Computed values

According to r2SCAN+rVV10, the band of the symmetric N-H stretch of weakly hydrogen-bonded NH2 bonded to Hf and Si (one mode per cell) at the reacting site before the step N-H* + N-HfCl3* → (N)2HfCl2* + HCl (earlier: HfCl4 binds at N-H and loses Cl as HCl) on β-Si₃N₄(0001) covered with NH₂ (6.0 nm⁻²) and NH (6.0 nm⁻²) (cell covering 1.5 square nanometres) (remark: such values missed their lab check in r2SCAN+rVV10) has a harm. freq. of 3458 cm-1 and a harmonic vibrational frequency upon H-to-D isotopic substitution of 2501 cm-1.

According to RPBE//rev-vdW-DF2, the reaction Ti(CH3CH(CH3)O)4* → Ti(CH3CH(CH3)O)3(CH3C(CH3)O)* + H* on Si-terminated C54-TiSi2(111) precovered with 7.7 CH3 per nm² (1.82 nm² cell) (remark: the surface itself rearranges; a lower path may have been missed) has a transition-state energy referenced to the vapor-phase reactant of 3.02 eV.

At the r2SCAN+rVV10 level, PH3 adsorbed on 4H-SiC(000-1), with one H on each top C atom (coverage 1.02 per nm², intact) (remark: not checked against measurements) shows an adsorption energy (negative if bound) of -0.15 eV.

According to B3LYP-D4/C-PCM, the transition state in the aqueous oxidation of the Ge-Ge bond of GeH3-GeH3 (a cluster model of germanium) by H2O2 with F⁻ (3 further explicit waters, etchant at 1 mol/L, its parts already together, one-step oxidation; at this point: 2 Ge-O bonds form, Ge-Ge breaks, O-O breaks and H transfer) has a Ge–Ge(leaving group) distance of 2.547 angstrom, a magnitude of the imaginary vibrational frequency of 533 cm-1, a bond-forming Ge–O distance of 2.306 angstrom and an angle of the bond being formed to the leaving-group bond of 56 °.

At the HSE06 at r2SCAN's lattice level, Ga on Mg's site next to interstitial H in MgO [Fm-3m] (charge 0, C3v symmetry, local vibrational mode: the highest of 2, mainly a stretch of Ga-H) shows a harm. freq. of 2331 cm-1.

At the optB88-vdW//rev-vdW-DF2 level, the decomposition of SiClI₂* to SiI₂* and Cl* on the Sc/Si-terminated (010) surface of ScSi indexed with c < a < b (remark: the same calculation in rev-vdW-DF2 missed its lab check; a reactant or product has no intact minimum; further bonds break past the saddle) shows an activation barrier relative to the adsorbed reactant of 0.39 eV.

At the rev-vdW-DF2 level, a 4-atom W cluster on bare rutile TiO2(110) (unreacted with the surface) (remark: the same calculation in r2SCAN+rVV10 missed its lab check; depends on the slab's thickness) shows a flat-lying to heaped or upright conversion energy of 0.01 eV.

At the optB86b-vdW on r2SCAN geometries level, Hf incorporated on the Ti sublattice in tetragonal Ti₂CN [I4₁/amd] (atomically ordered alloy) (remark: not checked against measurements) shows a solution energy of Hf relative to bulk Hf and bulk Ti of 0.32 eV.

According to r2SCAN+rVV10, Mn at an interstitial site in cubic aluminium antimonide [F4̄3m] (remark: a lower state may be missing; the guest may have taken a host atom's site) has an unpaired electron count at charge -1 of 4 and a Mn site-projected magnetic moment inside the PAW augmentation sphere, defect charge -1 of 3.79 μ_B.

At the HSE06 ΔSCF on r2SCAN+rVV10 geometries level, a surface O atom (bonded to 3 La, and to Si of the adsorbate; 0.6 Å above the adsorbate-free surface's top heavy atom) beside reacted SiCl4 (split into Cl3Si (on La and O) and Cl (on La)) on bare h-La₂O₃(0001) (coverage = 0.83/nm2) (remark: its lab check passed, but had no case like this; other products may be lower; a little less sure, as it converged slowly) shows an EB(O 1s) (adsorbate-free surface E_vac = 0, calibrated to one experimental line) of 536.06 eV.

According to ωB97M-V/C-PCM//B3LYP-D4, H₃PO₄ attack on a Si(OSiH₃)₂(OCH₃)-OSiH₃ cluster representing SiO₂ with Si–O bond rupture in aqueous medium (3 added explicit waters, c(etchant) = 1 mol/L, along the associative path) (remark: this method missed its lab check; the change with temperature is unreliable; a lower path may exist) has a log₁₀(k_TST/s⁻¹) per bond (80 °C, [etchant] = 1 M) of -0.2 and a log₁₀(k_TST/s⁻¹) per bond (160 °C, [etchant] = 1 M) of 0.2.

At the r²SCAN level, Si-substituted InAlP₂ (P-4m2, 6.25% of In atoms replaced, dopant density 6.8×10²⁰ cm⁻³) (atomically ordered alloy, neutral dopants on a regular lattice, r2SCAN cell of the dopant-free crystal) (remark: not checked against measurements) shows a SOC-induced change in EF − E_CBM (undoped host, rigid-band approximation, same electron concentration) of 0.024 eV.

At the HSE06 level, interstitial-type Li defect near the boundary of a SiO₂ layer on Si₃N₄ (3.2 Å into the amorphous SiO2 from interface 2, bonded to 3 O at charge +1, Fermi level at the VBM of amorphous Si3N4, against bcc Li) (remark: one site in one model; a hybrid's energy for a metal is a doubtful reference; not checked against measurements) shows a formation energy, charge state +1 of -3.38 eV.

At the r²SCAN level, an ordered alloy with P on 1 of 16 Ge sites in Ge [Fd-3m] (neutral Ge15P cell of symmetry R3m, in tension along [111], other stresses relaxed) (remark: not checked against measurements; earlier instabilities weren't tested) shows an ideal tensile strength σ_ideal at the first Cauchy stress maximum of 12.4 GPa, an engineering tensile strain at peak stress of 17.5 % and a change in ideal tensile strength relative to the pure host of -15.0 %.

According to harmonic transition-state theory on rev-vdW-DF2, the reaction MoCp(CO)2(NO)* → Mo(cyclo[CCHCHCHCH])(CO)2(NO)* + H* on Mo(110) precovered with 9.1 CO per nm² (1.75 nm² cell) (remark: this method missed its lab check on clean surfaces' barriers; the barrier may be too high, as the path starts above the reactants' lowest state; the layer rearranges into a higher form than its reference, and a lower one may exist; any barrier to entering the layer is left out; may be too fast, as any rise to the separated fragments isn't counted) has a decadic logarithm of the reactive sticking coefficient at 300 °C in the absence of blocking by the layer of 0.0.

At the GGA-PBEsol level, V diffusion in bulk hcp Ru (remark: the same calculation in r2SCAN missed its lab check) shows an energy of V in the substitutional position above its ground-state configuration there of 0.00 eV and an energy of the V–vacancy pair on the Ru lattice sites above the V ground-state configuration there of 3.03 eV.

According to r2SCAN+rVV10, ferroelectric orthorhombic (Pca2_1) Hf₀.₅Zr₀.₅O₂(001) sandwiched between short-circuited Si-terminated CoSi₂(001) electrodes (8 cation planes thick, ordered alloy, fluorite-type CoSi2 strained to fit the film, abrupt single-domain model, polarization counted from cubic fluorite, with 1 O added for each outermost cation at its top interface, polarized toward the top interface) (remark: the same calculation in HSE06 missed its lab check; the electrode is strained by up to 5.1%; an electrode reconstructed) has a φBn at the interface where P points from the electrode into the film of 1.46 eV, an electron injection barrier at the electrode to which the polarization points of 1.16 eV, a hole SBH at the interface on the tail side of the polarization vector of 3.13 eV and a hole injection barrier at the electrode to which the polarization points of 3.43 eV.

At the rev-vdW-DF2 level, AlH(CH₃)₂* on Al/Ni-terminated NiAl(110) bearing 3.0 pre-adsorbed N,N′-dimethylacetamidinate (Me-amd) ligands per nm² (1.64 nm² cell, Me-amd: N,N'-dimethylacetamidinate) (remark: this method missed its lab check on clean surfaces) shows an adsorption energy E_ads (negative = bound) of -0.95 eV.

According to r2SCAN+rVV10, wurtzite GaN with Ca on 16.7% of the cation sites and Zr on 16.7% of the cation sites ((0001) film at 0% biaxial strain, one quasi-random Ga32Ca8Zr8N48 cell, single domain) (remark: not checked against measurements) has an elastic stiffness constant C11 of 242 GPa, an elastic stiffness constant C12 of 126 GPa, an elastic stiffness constant C13 of 113 GPa, an elastic stiffness constant C33 of 216 GPa and an elastic stiffness constant C44 of 64 GPa.

At the r²SCAN level, an O atom (neighbours Ga at 1.92 Å (which has 4 O), Ga at 2.02 Å (4 O), In at 2.32 Å (6 O), In at 2.41 Å (7 O); 2.63 Å from the defect) at an O vacancy with one H 4.4 Å away (charge +1; as H on metal; the missing O was bonded to 1 In and 2 Ga; the metals nearest to the vacant site are Ga at 2.1 Å, Ga at 2.5 Å, In at 2.7 Å, In at 3.1 Å and Ga at 3.2 Å) in a-InGaO (In:Ga = 2:1) (remark: not checked against measurements; a learned potential made the glass; without the cell's charged background, about 0.2 eV higher per unit of positive charge; with the core hole its sign may differ) shows a ΔEB(O 1s, initial state) with respect to the pristine-film O average of 0.35 eV and an initial-state chemical shift of the O 1s XPS binding energy from the same atom's defect-free value of 1.19 eV.

At the RPBE level, P diffusion along the coincidence interface between Rh (111) and the N-terminated (0001) face of WC-type TaN (16:13 supercell match, relative rotation 13.9°, with the strain (1.5% and 1.5%) applied to TaN) (remark: the same calculation in r2SCAN missed its lab check; an idealized interface) shows an energy of P in the substitutional position above its ground-state configuration there of 0.03 eV and an energy of the P–vacancy pair on the Rh lattice sites above the P ground-state configuration there of 0.00 eV.

At the r2SCAN+rVV10 level, atomic N adsorbed on α-cristobalite SiO2(101) with 4.9 Si-H per nm² (adsorbate loading of 0.61 per nm²) (remark: at best metastable, as a reacted form is lower in r2SCAN+rVV10; a bond of the surface opens) shows a d_min(N_ads-Si_surf) of 1.77 angstrom and a d_min(N_ads-O_surf) of 1.40 angstrom.

According to r2SCAN molecular dynamics, the tungsten recoil atom in tungsten(IV) selenide (2H, atom with 6 Se neighbours, 150-atom supercell, 0 K, lattice constants from r2SCAN+rVV10, PKA direction ≈3° from [101̄0], 65° from the direction to a bonded neighbour, path passing 1.5 Å from the W atom 2.9 Å along it) (remark: not checked against measurements) has a stored energy of the relaxed damage for a recoil energy of 29.7 eV of 9.06 eV.

According to HSE06 on r2SCAN geometries, an In atom (bonded to 6 O; 2.59 Å from the defect) at an O vacancy holding two H (charge +2; as one H on metal and a hydroxyl; the missing O was bonded to 2 In and 2 Zn; nearest metals Zn at 1.9 Å, In at 2.4 Å, Zn at 2.7 Å, In at 2.7 Å and Zn at 3.1 Å) in a-InZnO (In:Zn = 1:2) (remark: such values missed their lab check, which had only other elements; a learned potential made the glass) has a ¹¹⁵In NQCC (C_Q) of -90 MHz.